With HSE06, we obtain for ordered LiSn<sub>0.5</sub>Si<sub>0.5</sub>S<sub>2</sub> (space group I-42m, no. 121) a V/N of 19.8 Å³ per atom.